Calculated properties

DFT (PBEsol) gives NiIrMn<sub>2</sub> (C2/m, No. 12) a density of states within about 0.4 eV of the Fermi level of 1.144 states/eV per atom and a largest spin moment on one atom of 2.316 μB. PBE+D3(BJ) predicts that Mo<sub>2</sub>W<sub>2</sub>S<sub>7</sub>Se (Cm, No. 8) has a volume of 17.6 Å³ per atom. DFT (PBEsol) predicts that Sr2PbSnO6 (P4/mmm) has a lattice constant a of 4.147 Å, a lattice constant c of 8.307 Å, a density of 6.942 g/cm³ and a mean distance to the nearest neighbour of 2.218 Å. DFT (PBE) gives AlNiCoTa (P4mm, No. 99) a density of 10.37 g/cm³, a mean distance to the nearest neighbour of 2.519 Å, a lattice constant a of 2.796 Å, a lattice constant c of 6.672 Å and a mean distance from the Ta site to its 14 nearest neighbours of 2.821 Å. MACE-MPA-0 (machine-learned potential) gives ReW<sub>3</sub> (Immm, No. 71) (+3% uniaxial strain along [001]) a lowest optical phonon at the zone centre (negative if imaginary) of 92.60 cm⁻¹. DFT (PBEsol) predicts that HfRuTi2O8 (hafnium ruthenium titanium oxide) (P2) (remark: doubtful: it includes the strain energy of another functional's geometry) has a formation energy of -2.70 eV per atom. MACE-MPA-0 (machine-learned potential) gives Ce2Li3Ag (R-3m) a lowest optical phonon at the zone centre (negative if imaginary) of -35.75 cm⁻¹. DFT (PBEsol) gives Si<sub>4</sub>Ge<sub>3</sub>C (P-43m, No. 215) (+2% biaxial strain in the (111) plane) a lattice constant a of 5.289 Å, a density of 3.843 g/cm³, a mean distance to the nearest neighbour of 2.156 Å, a shortest distance from Ge to its first shell of neighbours of 2.368 Å, a longest distance from Ge to its first shell of neighbours of 2.399 Å and a strain normal to the (111) plane of -0.873 %.